Computed values

monoclinic MnPdO4 (C2/m, #12) by r2SCAN+U+rVV10 -> E_exf 22.9 meV/Å^2, layer exfoliation energy (ΔE_exf) 58 meV atom⁻¹, E_exf (lower-energy stacking) 23.4 meV/Å^2, ionisation energy of the monolayer 8.29 eV
trigonal LiInMo3O8 (P3m1, #156), V(In), in the growth that favours it most by r2SCAN with HSE06 band edges -> defect formation energy ΔH_D,q (q = -3, E_F = E_V) 7.79 eV
hexagonal La2O3 (P-3m1), Y on La's site next to Y on La's site by HSE06 -> (+/0) defect level above the top of the valence band 0.58 eV, (+/0) defect level below the bottom of the conduction band 4.72 eV, (0/-) defect level above the top of the valence band 5.17 eV, (0/-) defect level below the bottom of the conduction band 0.14 eV
triclinic Sr4Hf3SnO12 (P-1, #2), Li(Sr), site 2i at 0.01 0.52 0.25 by r2SCAN with HSE06 band edges -> N_unpaired (q = +1) 0.00, N_unpaired (q = 0) 1, N_unpaired (q = -1) 0.00
beta-Si3N4 (P63/m), Ge on Si's site next to P on Si's site by r²SCAN -> pair binding energy (energy released on pairing) for (Ge(Si)–P(Si))^{+} formed from Ge(Si)^{0} + P(Si)^{+} 0.06 eV, pair binding energy (energy released on pairing) for (Ge(Si)–P(Si))^{-} formed from Ge(Si)^{0} + P(Si)^{-} 0.17 eV
monoclinic K2ZrGe2O7 (C2/c, #15), Al(Ge) by r2SCAN with HSE06 band edges (remark: further charges may be stable) -> N_unpaired (q = 0) 1, N_unpaired (q = -1) 0.00
4H-SiC (P6_3mc, #186), (As(Si) + B(C)) complex by HSE06 -> total magnetisation (charge state +1) 1 μB, total magnetisation (charge state 0) 0 μB
triclinic MgV4O10·4H2O(100) surface (P-1, #2), O-terminated, with H beneath by r2SCAN+U -> average surface stress (f_xx + f_yy)/2 (positive in tension) 0.3 N/m
orthorhombic Gd2TiO5(001) surface (Pnma, #62), O-terminated, with Gd beneath, from the bulk band edges by HSE06 -> E_vac − E_VBM 6.36 eV
Mg5Pd6Si (Cmmm), (021) surface, ending in half a plane of Pd over Mg by r²SCAN -> vacuum work function 4.03 eV
Ge (Fd-3m), Ca migration by the interstitial mechanism, diamond-cubic, charge +2 by HSE06 -> E_m (3D) 1.45 eV
triclinic Ga3AlO6 (P-1, #2) by r2SCAN with HSE06 band edges -> depth of the n-type pinning level below E_C -0.26 eV
C20H4F10O6 (P21/c), C vacancy, site 4e at 0.33 0.7 0.42, in the growth that favours it most by r2SCAN+rVV10 with HSE06 band edges -> defect formation energy ΔH_D,q (q = 0, E_F = E_V) -0.05 eV, defect formation energy ΔH_D,q (q = -1, E_F = E_V) 3.45 eV
Ga4Al5 (Cmmm), (110) surface, ending in GaAl2 over Ga by r²SCAN -> average surface stress (f_xx + f_yy)/2 (positive in tension) 1.4 N/m
Co2N (Pnnm), dilute Ca solute on Co's site by r²SCAN (remark: with a chemical potential of 0.0 eV for the replaced atom) -> solution energy referenced to the solute's elemental chemical potential -0.46 eV
monoclinic InGa3N4 (Cm, #8), Sn(In), in equilibrium with the phases into which the crystal would decompose by r2SCAN with HSE06 band edges -> defect formation energy ΔH_D,q (q = +1, E_F = E_V) -1.55 eV, defect formation energy ΔH_D,q (q = 0, E_F = E_V) 0.61 eV
cubic Mg3HgS4 (P-43m, #215), Mg(i) by r2SCAN with HSE06 band edges -> N_unpaired (q = +2) 0.00, N_unpaired (q = +1) 1, N_unpaired (q = 0) 0.00
SrSi7P10 (P1) by r²SCAN -> calculated smallest direct gap 1.12 eV
ScNb0.75Ta0.25O4 (P2/c, #13), randomly substituted solid solution by HSE06 -> energy gap E_g from the VBM to the CB valley at k ≈ (0.44, 0, 0.47) 5.29 eV, energy gap E_g from the VBM to the CB valley at k ≈ (0.33, 0, 0.37) 5.34 eV, energy gap E_g from the VBM to the CB valley at k ≈ (0.49, 0.5, 0.25) 5.40 eV, energy gap E_g from the VBM to the CB valley at k ≈ (0, 0.5, 0.33) 5.40 eV, energy gap E_g from the VBM to the CB valley at k ≈ (0.37, 0, 0.05) 5.52 eV, energy gap E_g from the VBM to the CB valley at k ≈ (0.49, 0.31, 0.03) 5.55 eV
monoclinic Tm2OS2(100) surface (P2_1/c, #14), S-terminated, with Tm beneath, from the bulk band edges by r²SCAN (remark: 4f levels left out) -> E_vac − E_VBM 5.39 eV
rhombohedral K2Cd(SeO3)2 (R-3m, #166), F(O) by r2SCAN with HSE06 band edges -> N_unpaired (q = +1) 0.00, N_unpaired (q = 0) 1, N_unpaired (q = -1) 0.00
ZnSiAsP (Cc), Zn vacancy by r2SCAN with HSE06 band edges (remark: further charges may be stable) -> full width at half maximum of the emission band at 300 K for electron capture at charge +2 0.27 eV
orthorhombic YPt2Si(101) surface (Pnma, #62), Y-terminated, with Y and Pt2Si beneath by r²SCAN -> outward relaxation of surface Y atoms relative to the slab center -0.14 Å
monoclinic Sc2Mn2GeSiC(010) surface (Cm, #8), Sc2Mn2GeSiC-terminated, with Sc2Mn2GeSiC beneath by r²SCAN -> average surface stress (f_xx + f_yy)/2 (positive in tension) 0.5 N/m